formula  space group  case  functional  remark  result
amorphous Ga-Zn oxide (Ga:Zn = 2:1)  -  O atom (bonded to 3 Ga; 3.14 Å from the defect) at an O vacancy (charge 0; the missing O was bonded to 2 Ga and 1 Zn; nearest metals Ga at 1.4 Å, Ga at 1.7 Å, Zn at 2.1 Å, Ga at 3.5 Å and Ga at 3.8 Å)  HSE06 on r2SCAN geometries  such values missed their lab check; a learned potential made the glass  ¹⁷O quadrupole coupling constant (C_Q) 5.11 MHz
fluorinated (-111) surface of monoclinic HfO2 with 18.3 F atoms per nm²  -  reaction Hf(dmae)3* + F* → Hf vacancy + HfF(dmae)3(g) (dmae = 2-dimethylaminoethoxide) at a top Hf atom (originally bonded to 6 F; already out on the surface, 6.3 Å from its lattice site), reconstructed surface, 1.31 nm² cell  r2SCAN+rVV10  not checked against measurements; crowded by its periodic images; the surface has many rebuilt forms, and lower ones may exist; the surface is metastable, as it has a lower form  energy required for desorption of the etch product 3.87 eV
*Al(CH3)Cl → *AlCl + *CH3 on the Al-terminated (10-11) facet of Ni2Al3  -  -  r2SCAN+rVV10//rev-vdW-DF2  this method puts whole depositions too far uphill  energy change of the surface reaction, each species adsorbed on its own -0.40 eV
fluorinated rutile TiO2(110), with 5.2 terminal F and 5.2 bridging F per nm²  -  etch step *TiF + *O + HF(g) + H2O(g) → *TiF-F + *O-H + H2O(g) (HF splitting its H-F bond over TiF and O, with H2O as the proton's relay), 1.15 nm² cell  r2SCAN+rVV10  not checked against measurements; sensitive to the slab's thickness; the product is barely a minimum; the surface is metastable, as it has a lower form  reaction energy with products still adsorbed, relative to the separated reactants -0.07 eV
ZrC  Fm-3m  platinum diffusing by the vacancy mechanism, Zr-site substitutional–vacancy pair, vacancy also on the Zr site  RPBE on r2SCAN geometries  not checked against measurements  solute–vacancy binding energy (positive = attractive) 2.68 eV
VSi2  P6222  antisite disorder, order parameter η = 0.76 (η = 1 ordered, η = 0 random), parallel initial spins, ions fixed at their sites, isotropic average over directions  r2SCAN + Kubo-Greenwood on PBEsol geometries  not checked against measurements; the host has few or slow carriers, so it may be off severalfold; this functional tends to overestimate metals' moments  ρ0↑ (↑ = spin parallel to the starting moments) 440 μΩ-cm; single-spin-channel residual resistivity ρ0 (spin antiparallel to the initial magnetisation) 420 μΩ-cm
hydroxylated alpha-phase Al2O3 (0001) with 15.3 × 10¹⁴ bridging OH groups per cm²  -  Al atom (bonded to 4 Cl) of intact adsorbed Al2Cl6, 0.73 nm⁻² coverage  r2SCAN ΔSCF on r2SCAN+rVV10 geometries  not checked against measurements; partly dissociated, with a bond stretched by over 18%  EB(Al 2p3/2) − EB(Al 2p3/2 of Al bonded to 4 Cl in gas-phase Al2Cl6) -3.86 eV; initial-state Al 2p3/2 chemical shift referenced to Al bonded to 4 Cl atoms in the free Al2Cl6 molecule -3.06 eV; final-state relaxation contribution to the Al 2p3/2 chemical shift from aluminum bonded to 4 chlorine atoms in the free Al2Cl6 molecule -0.80 eV
fluorine-passivated Si(111) surface with one F per outermost Si atom  -  Cl atom (in BCl2; bonded to B; one of 2 alike) of reacted BCl3 (split into BCl2F (with F from the slab, with no bond to the surface) and Cl (on Si)), 0.87 nm⁻² coverage  HSE06 ΔSCF on r2SCAN+rVV10 geometries  its lab check passed, but had no case like this; an idealized termination; other products may be lower  Cl 2p3/2 core ionization energy (relative to the vacuum level of the surface with no adsorbate, calibrated using one experimental peak) 206.12 eV
bare Cu(111)  -  Cl atom (in ClO2W; bonded to W) of reacted WO2Cl2 (split into ClO2W (on Cu) and Cl (on Cu)), coverage 1.14 per nm²  r2SCAN ΔSCF on r2SCAN+rVV10 geometries  not checked against measurements; other products may be lower  Cl 2p3/2 binding energy shift relative to Cl bonded to W in gas-phase WO2Cl2 (work function of the adsorbate-free surface added) -3.05 eV; Cl 2p3/2 BE shift, initial-state part (adsorbate-free surface WF added, reference: Cl bonded to W in gas-phase WO2Cl2) -0.54 eV; Cl 2p3/2 BE shift due to final-state effects, referenced to Cl bound to W in WO2Cl2 vapor (WF of the adsorbate-free surface added to the BE) -2.51 eV
excess Mo atom in non-crystalline HfAl2O5  -  average of the lowest-energy sites of the cells  PBEsol on r2SCAN geometries  not checked against measurements; a learned potential made the glass; this method may prefer other sites  transition level (+5/+4) above Ev 1.85 eV; transition level (+4/+3) above Ev 1.94 eV
reaction Ni(iPr-amd)2* → Ni(iPr-amd)* + iPr-amd* on Ni/Si-terminated NiSi(111) precovered with 1.3 N(CH3)2 per nm²  -  1.54 nm² cell, iPr-amd: N,N'-diisopropylacetamidinate  harmonic transition-state theory on r2SCAN+rVV10//rev-vdW-DF2  the same calculation in rev-vdW-DF2 missed its lab check on clean surfaces' barriers; the layer rearranges into a higher form than its reference, and a lower one may exist; the surface itself rearranges; DFT didn't follow the whole path; may be too fast, as any rise to the separated fragments isn't counted  log10 of the forward rate constant in s⁻¹ at 200 °C 4.8; log10 of the forward rate constant in s⁻¹ at 300 °C 6.1; log10 of the forward rate constant in s⁻¹ at 400 °C 7.0
protolytic elimination of HF from Ti(OH)F3 + H2O to form Ti(OH)2F2 in the gas phase  -  -  transition-state theory with Eckart tunneling on ωB97M-V//ωB97X-D3(BJ)  this method missed its lab check on rates  log₁₀[k∞(100 °C)/(cm³ molec⁻¹ s⁻¹)] -19.3; log₁₀[k∞(200 °C)/(cm³ molec⁻¹ s⁻¹)] -18.1; log₁₀[k∞(300 °C)/(cm³ molec⁻¹ s⁻¹)] -17.4; log₁₀[k∞(400 °C)/(cm³ molec⁻¹ s⁻¹)] -16.8
isolated slab with 6 metal-atom layers built from bulk P21/c Hf0.5Zr0.5O2 in the (001) orientation  -  Hf and Zr in alternate planes, 2×1 cell, bare, doped with 1 Ge for Hf per 53 Å² cell, dopants in the middle layers  one-shot HSE06 on r2SCAN+rVV10 orbitals and geometries  not checked against measurements; the k-mesh can miss a band edge  surface ionization energy, face with the higher undoped-film vacuum level 8.77 eV; ionisation energy at the face with the lower vacuum level before doping 8.11 eV; χ, face with the higher vacuum level pre-doping 3.58 eV; EA of the face with the lower vacuum level before doping 2.92 eV; theoretical energy band gap (counting any surface states) 5.19 eV
CH3CH2OH(ads) → CH3CHOH(ads) + H(ads) on Ru(0001) at a CO precoverage of 9.8 nm⁻²  -  slab area 1.02 × 10⁻¹⁴ cm² per cell  optB88-vdW//rev-vdW-DF2  the same calculation in rev-vdW-DF2 missed its lab check on clean surfaces' barriers; the barrier may be too high, as the path starts above the reactants' lowest state; any barrier to entering the layer is left out  energy of the activated complex relative to the reactant in the gas phase 0.32 eV
hydroxyl-covered MgO(111) bearing 13.1 bridge-bonded OH per nm²  -  surface O atom (bonded to 2 H and 3 Mg; donating 2 H bonds to O; 0.3 Å above the adsorbate-free surface's top heavy atom) beside reacted acetylacetone (enol) (split into C5H7O2 (with no bond to the surface) and H (on O)), 1.09 nm⁻² coverage  PBEsol ΔSCF on r2SCAN+rVV10 geometries  other products may be lower  O 1s core ionization energy (relative to the vacuum level of the surface with no adsorbate, calibrated using one experimental peak) 535.66 eV; O 1s chemical shift referenced to the substrate's own O 1s line 3.30 eV
reaction Al(CH3CH(CH2)CH3)3Cl* → Al(CH3CH(CH2)CH3)2Cl* + CH3CH(CH2)CH3* on Al/Cu-terminated η2-CuAl(001) (axes b < c < a)  -  -  RPBE//rev-vdW-DF2  this method puts whole depositions too far uphill  energy change of the surface reaction, each species adsorbed on its own -0.61 eV
decomposition of SiH3Cl* into SiH3* and Cl* over Si-terminated C54 TiSi2(111) with C6H6 preadsorbed at 1.7 × 10¹⁴ cm⁻²  -  slab area 1.82 × 10⁻¹⁴ cm² per cell  r2SCAN+rVV10//rev-vdW-DF2  not checked against measurements; a pose with a barely broken bond is lower; an adsorbed state may be short-lived  energy change of the surface reaction, each species adsorbed on its own -0.22 eV
bixbyite In2O3  Ia-3  Zn on In's site next to a vacancy of In, on the In site with 6 O neighbours at a mean 2.18 Å and the In site with 6 O neighbours at a mean 2.19 Å, net spin 0 μB at charge -2 and 1 μB at charge -3, in a metastable form at charge -2  r²SCAN  one charge is never the lowest (negative U); a lower electronic state was found; the pair isn't bound at some charges; one vibration describes it poorly; such values missed their lab check  electron–phonon coupling strength (Huang–Rhys factor) in charge state -2, from the geometry of charge state -3 20; effective harmonic phonon energy of the q = -2 potential energy curve in the -2/-3 configuration coordinate diagram 50 meV; effective harmonic phonon energy of the q = -3 potential energy curve in the -2/-3 configuration coordinate diagram 29 meV
carbon occupying one sulfur site in a single layer of 2H-MoS2 in vacuum with both in-plane lattice constants reduced by 2%  -  -  rev-vdW-DF2  -  preferred charge state when the Fermi level lies at the middle of the band gap 0.00 e
aqueous-phase oxidation of the silicon–germanium bond in SiH3-GeH3 (a model cluster for SiGe) using H2O2 as the oxidant along with NH3  -  +3 explicit H2O, [preassociated etchant] = 1 M, stepwise oxidation  r2SCAN-D4/SMD//B3LYP-D4  this method missed its lab check  free energy of the pre-reaction complex with respect to the isolated reactants at 25 °C 27.8 kJ mol⁻¹; Gibbs free energy of the first transition state (Si-O bond formation) relative to the separated reactants at 25 °C 52.3 kJ mol⁻¹; free energy of the adduct intermediate relative to the isolated reactants at 25 °C 45.8 kJ mol⁻¹; TS2 free energy at 25 °C referenced to infinitely separated reactants (Ge-O bond making, Si-Ge and O-O bond breaking, H transfer) 48.1 kJ mol⁻¹; ΔG(separated reactants → product complex) at 25 °C -395.4 kJ mol⁻¹
the gas-phase protolysis SiHCl2I + HI → SiCl2I2 + H2  -  -  transition-state theory with Eckart tunneling on ωB97M-V//ωB97X-D3(BJ)  this method missed its lab check on rates  base-10 logarithm of the high-pressure-limit probability of reaction per collision at 100 °C -29.8; base-10 logarithm of the high-pressure-limit probability of reaction per collision at 200 °C -24.4; base-10 logarithm of the high-pressure-limit probability of reaction per collision at 300 °C -20.8; base-10 logarithm of the high-pressure-limit probability of reaction per collision at 400 °C -18.3
pristine Ni(111)  -  ordered monolayer of the carboxylic acid C12H24O2 (R-COOH → RCOO* + ½ H2, R = undecyl), 5.5 × 10¹⁴ molecules/cm², 2 per cell  BEEF-vdW on rev-vdW-DF2 geometries  this kind of calculation missed its lab check; such changes were mostly too negative  coating-induced work function change -1.30 eV
amorphous InGaZnO4 of low density (5.24 g/cm³)  -  O atom (bonded to 1 Ga and 3 Zn; 3.05 Å from the defect) at an O vacancy holding one H (charge -1; as H on metal; the missing O was bonded to 1 In, 1 Ga and 1 Zn; nearest metals Ga at 1.5 Å, Zn at 1.7 Å, In at 2.3 Å, Zn at 3.0 Å and Zn at 3.3 Å)  LAK on r2SCAN geometries  such values missed their lab check; a learned potential made the glass; it may ionize in a larger cell; metals trap two of the electrons, and in HSE06 such forms are almost never as stable as charge +1  ¹⁷O quadrupole coupling constant (C_Q) 2.57 MHz
m-phase Hf0.5Zr0.5O2 (P21/c) containing aluminum at 12.5% and molybdenum at 6.25% of all cations  -  fully relaxed Hf13Zr13Al4Mo2O64 supercell, one special quasi-random structure  LDA  not checked against measurements  total energy relative to the ferroelectric orthorhombic phase (Pca21) -56.9 meV per formula unit